First-principles data

At the r²SCAN+rVV10 level, Tb4Sb3 (I-43d) shows a shear modulus of 35.7 GPa, a Young's modulus of elasticity of 92.2 GPa, a lateral contraction ratio ν of 0.29, a ρ of 8.65 g cm⁻³, a bulk modulus of elasticity of 74.3 GPa and an elastic anisotropy index Aᵁ of 0.26.
According to r2SCAN meta-GGA, monoclinic vanadium diantimonide (#12) has a shear modulus of 63.0 GPa, a Young's modulus of elasticity of 150 GPa, a lateral contraction ratio ν of 0.19, a ρ of 7.76 g cm⁻³, a bulk modulus of elasticity of 79.5 GPa and an elastic anisotropy index Aᵁ of 0.71.
According to r2SCAN meta-GGA, Sr6MgZn (I4/mmm) has a shear modulus of 9.9 GPa, a Young's modulus of elasticity of 24.5 GPa, a lateral contraction ratio ν of 0.24, a ρ of 2.88 g cm⁻³, a bulk modulus of elasticity of 15.7 GPa and an elastic anisotropy index Aᵁ of 0.17.
At the r2SCAN meta-GGA level, orthorhombic Rh2In2Ga (#71) shows a shear modulus of 54.9 GPa, a Young's modulus of elasticity of 145 GPa, a lateral contraction ratio ν of 0.32, a ρ of 9.55 g cm⁻³, a bulk modulus of elasticity of 133 GPa and an elastic anisotropy index Aᵁ of 0.55.
In experiments on PdS2 (Pbca), the density is 4.91 g/cm³. According to r²SCAN+rVV10, orthorhombic palladium disulfide (#61) has a shear modulus of 26.9 GPa, a Young's modulus of elasticity of 69.0 GPa, a lateral contraction ratio ν of 0.28, a ρ of 4.95 g cm⁻³, a bulk modulus of elasticity of 35.6 GPa and an elastic anisotropy index Aᵁ of 13.
At the r2SCAN meta-GGA level, orthorhombic NbV2P (#63) shows a shear modulus of 114 GPa, a Young's modulus of elasticity of 291 GPa, a lateral contraction ratio ν of 0.27, a ρ of 6.70 g cm⁻³, a bulk modulus of elasticity of 214 GPa and an elastic anisotropy index Aᵁ of 0.04.
According to r²SCAN+U, quadruple perovskite SmCu3Mn4O12 (Im-3) has a shear modulus of 109 GPa, a Young's modulus of elasticity of 280 GPa, a lateral contraction ratio ν of 0.29, a ρ of 6.49 g cm⁻³, a bulk modulus of elasticity of 218 GPa and an elastic anisotropy index Aᵁ of 0.01.
At the r²SCAN+rVV10 level, CaHfSb2 (R-3m) shows a shear modulus of 36.9 GPa, a Young's modulus of elasticity of 92.4 GPa, a lateral contraction ratio ν of 0.25, a ρ of 6.95 g cm⁻³, a bulk modulus of elasticity of 62.0 GPa and an elastic anisotropy index Aᵁ of 1.4.
According to r2SCAN meta-GGA, orthorhombic Y4AgSe3 (#65) has a shear modulus of 32.8 GPa, a Young's modulus of elasticity of 85.7 GPa, a lateral contraction ratio ν of 0.31, a ρ of 5.91 g cm⁻³, a bulk modulus of elasticity of 73.6 GPa and an elastic anisotropy index Aᵁ of 2.1.
According to r2SCAN meta-GGA, monoclinic FeCoP4 (#10) has a shear modulus of 146 GPa, a Young's modulus of elasticity of 342 GPa, a lateral contraction ratio ν of 0.17, a ρ of 5.15 g cm⁻³, a bulk modulus of elasticity of 166 GPa and an elastic anisotropy index Aᵁ of 0.79.
At the r2SCAN meta-GGA level, Heusler ScNi2Sn (#225) shows a shear modulus of 58.7 GPa, a Young's modulus of elasticity of 155 GPa, a lateral contraction ratio ν of 0.32, a ρ of 7.80 g cm⁻³, a bulk modulus of elasticity of 142 GPa and an elastic anisotropy index Aᵁ of 0.73.
At the r2SCAN meta-GGA level, Sr3Ni4In4 (I-43m) shows a shear modulus of 29.7 GPa, a Young's modulus of elasticity of 77.3 GPa, a lateral contraction ratio ν of 0.30, a ρ of 6.41 g cm⁻³, a bulk modulus of elasticity of 65.5 GPa and an elastic anisotropy index Aᵁ of 0.18.
According to r2SCAN meta-GGA, PtAl4Si (P4/mmm) has a shear modulus of 50.1 GPa, a Young's modulus of elasticity of 131 GPa, a lateral contraction ratio ν of 0.31, a ρ of 5.27 g cm⁻³, a bulk modulus of elasticity of 112 GPa and an elastic anisotropy index Aᵁ of 1.1.
At the r2SCAN meta-GGA level, tetragonal Cr2Rh9Ir (#123) shows a shear modulus of 159 GPa, a Young's modulus of elasticity of 395 GPa, a lateral contraction ratio ν of 0.24, a ρ of 12.4 g cm⁻³, a bulk modulus of elasticity of 253 GPa and an elastic anisotropy index Aᵁ of 0.32.
According to r2SCAN meta-GGA, HfNb2B4 (Immm) has a shear modulus of 225 GPa, a Young's modulus of elasticity of 527 GPa, a lateral contraction ratio ν of 0.17, a ρ of 8.99 g cm⁻³, a bulk modulus of elasticity of 267 GPa and an elastic anisotropy index Aᵁ of 0.10.
In the lab, Na2Si2O5 (P21/c) shows a density of 2.56 g/cm³ (β, direct density measurement). In the lab, Na2Si2O5 (amorphous) shows a shear modulus of 22.9 GPa and a Young's modulus of 60.3 GPa. At the r2SCAN meta-GGA level, Na2Si2O5 (P21/c) shows a shear modulus of 36.5 GPa, a Young's modulus of elasticity of 87.9 GPa, a lateral contraction ratio ν of 0.20, a ρ of 2.60 g cm⁻³, a bulk modulus of elasticity of 48.8 GPa and an elastic anisotropy index Aᵁ of 0.45.